First-principles data

We ran r2SCAN on Ti4Co3Pd (11-20) (space group R-3m, #166) (t_film = 10.6 Å) (remark: doubtful) and found that its surface energy is 1.98 J/m^2. When WCuAl (0001) (space group P3112, #151) (t_film = 8.5 Å) is calculated with r2SCAN, the near-Fermi-level density of states (DOS, window half-width ≈ 0.2 eV) is 0.638 states/eV per atom. When A15 Nb3Au is calculated with optB88-vdW (remark: doubtful: the average over energy may be far from the value at the Fermi level itself, and can even change the other way), the near-Fermi-level density of states (DOS, window half-width ≈ 0.4 eV) is 1.177 states/eV per atom. When Ag6Cu (11-20) (space group R-3m, #166) (t_film = 7.1 Å) is calculated with HISS, the near-Fermi-level density of states (DOS, window half-width ≈ 0.2 eV) is 0.236 states/eV per atom. We ran LDA on a sheet of InSbSTe2 (space group Pm, #6) (layer count 2) (remark: doubtful) and found that its conduction band minimum below the vacuum level is 5.45 eV. When a neutral Pt-site vacancy (next to 5 Pt and 5 Ti) in Ti3Pt5 (space group P4/mmm, #123) (platinum-rich, 32 atoms/cell) is calculated with MACE-MPA-0 (machine-learned potential), the formation energy E_f is 1.60 eV. We ran HSE06 on the (100) surface of Zr3Fe (space group Cmcm) (8.1 Å film) (remark: doubtful) and found that its electron work function is 3.24 eV. When NaLuSe2 (space group R-3m, #166) is calculated with PBEsol, the atomic volume is 24.0 Å³/atom.